{"compound": "rhombohedral Pb4N2HBr", "space_group": "R-3m", "method": "PBEsol", "average DOS within approximately ±0.2 eV of the Fermi level [states/eV per atom]": 0.198}
{"compound": "SrRu2Pb2", "space_group": "I4/mmm", "method": "WC", "average DOS within approximately ±0.2 eV of the Fermi level [states/eV per atom]": 0.630}
{"compound": "TiTa2Cu", "space_group": "P4mm", "method": "r2SCAN", "average DOS within approximately ±0.2 eV of the Fermi level [states/eV per atom]": 0.934, "average electron speed at the Fermi level [10⁵ m/s]": 3.685}
{"compound": "hexagonal Mn5Sc", "space_group": "P6/mmm", "system": "at the lattice parameters of ScCo5", "method": "PBEsol", "average DOS within approximately ±0.2 eV of the Fermi level [states/eV per atom]": 1.701, "largest atomic spin magnetic moment [μB]": 0.000}